r2SCAN with HSE06 band edges gives interstitial H in ZnTa2O6 (space group P42/mnm) an unpaired-spin count for q = +1 of 0.00, an unpaired-spin count for q = 0 of 1 and an unpaired-spin count for q = -1 of 0.00. r2SCAN with HSE06 band edges predicts that Zn on Sc's site in Sc2(CN2)3 (space group R-3c) (remark: further charges may be stable) has an unpaired-spin count for q = 0 of 1 and an unpaired-spin count for q = -1 of 0.00. r2SCAN with HSE06 band edges gives a S_i center in VK3O3S (space group P21/m) an unpaired-spin count for q = +2 of 0.00, an unpaired-spin count for q = +1 of 1, an unpaired-spin count for q = 0 of 0.00, an unpaired-spin count for q = -1 of 1 and an unpaired-spin count for q = -2 of 0.00. r2SCAN with HSE06 band edges gives Mn on Mg's site in diopside (CaMgSi2O6) (space group C2/c) an unpaired-spin count for q = +2 of 3, an unpaired-spin count for q = +1 of 4 and an unpaired-spin count for q = 0 of 5. r2SCAN with HSE06 band edges gives interstitial H in Ba3MgNb2O9 (space group P-3m1) (remark: further charges may be stable) an unpaired-spin count for q = +1 of 0.00 and an unpaired-spin count for q = 0 of 1. r2SCAN+rVV10 with HSE06 band edges gives Te on Cd's site in CdBeTe2 (space group I-42d) an unpaired-spin count for q = +2 of 0.00, an unpaired-spin count for q = +1 of 1, an unpaired-spin count for q = 0 of 0.00, an unpaired-spin count for q = -1 of 1 and an unpaired-spin count for q = -2 of 0.00. r2SCAN+rVV10 with HSE06 band edges predicts that Sn on Sb's site in zinc-blende InSb (space group F-43m) has an unpaired-spin count for q = 0 of 1 and an unpaired-spin count for q = -1 of 0.00. r2SCAN with HSE06 band edges gives a S_P center in black zinc diphosphide (site multiplicity 4, Wyckoff letter e, coordinates 0.38 0.57 0.72) an unpaired-spin count for q = +1 of 0.00, an unpaired-spin count for q = 0 of 1 and an unpaired-spin count for q = -1 of 0.00. r2SCAN with HSE06 band edges gives an Al_N center in Al3O3N (space group R-3m) an unpaired-spin count for q = +4 of 0.00, an unpaired-spin count for q = +2 of 0.00, an unpaired-spin count for q = +1 of 1, an unpaired-spin count for q = 0 of 0.00, an unpaired-spin count for q = -1 of 1 and an unpaired-spin count for q = -2 of 0.00. r2SCAN+rVV10 with HSE06 band edges gives a substitutional vanadium impurity at the Sn site in SnAg2TeSe2 (space group Cmc21) an unpaired-spin count for q = 0 of 1 and an unpaired-spin count for q = -1 of 2. r2SCAN with HSE06 band edges predicts that a Mg_Y center in AlYTeO6 (space group P-31c) (remark: further charges may be stable) has an unpaired-spin count for q = 0 of 1 and an unpaired-spin count for q = -1 of 0.00. r2SCAN+rVV10 with HSE06 band edges gives a Va_Sn center in SnGa2MgAs4 (space group I-42m) (remark: further charges may be stable) an unpaired-spin count for q = +2 of 0.00, an unpaired-spin count for q = 0 of 0.00, an unpaired-spin count for q = -1 of 1 and an unpaired-spin count for q = -2 of 2. r2SCAN+rVV10 with HSE06 band edges gives a Sb_Te center in sulvanite NbCu3Te4 (space group P-43m) an unpaired-spin count for q = 0 of 1 and an unpaired-spin count for q = -1 of 0.00. r2SCAN+rVV10 with HSE06 band edges predicts that a C_Bi center in Bi2MgBa2 (space group Cmc21) (site 4a: 0 0.17 0.73) has an unpaired-spin count for q = 0 of 1 and an unpaired-spin count for q = -1 of 0.00. r2SCAN+rVV10 with HSE06 band edges predicts that Fe on Mo's site in 3R-MoTe2 (space group R3m) has an unpaired-spin count for q = +2 of 0.00, an unpaired-spin count for q = +1 of 1, an unpaired-spin count for q = 0 of 2, an unpaired-spin count for q = -1 of 3 and an unpaired-spin count for q = -2 of 4. r2SCAN with HSE06 band edges gives a Va_Si center in HgMgSi2P4 (space group I-4) (Wyckoff 2d, x = 0, y = 0.5, z = 0.75) (remark: further charges may be stable) an unpaired-spin count for q = +2 of 0.00, an unpaired-spin count for q = 0 of 0.00, an unpaired-spin count for q = -1 of 1, an unpaired-spin count for q = -2 of 0.00 and an unpaired-spin count for q = -4 of 0.00.